DFT results

| compound | space group | system | theory | longest As–neighbour distance in the first coordination sphere [angstrom] | mean transverse normal strain [%] |
|---|---|---|---|---|---|
| orthorhombic RhCoAs | Pnma, No. 62 | uniaxially strained by +3.6% along [010] | GGA-PBE | 2.708 | -1.194 |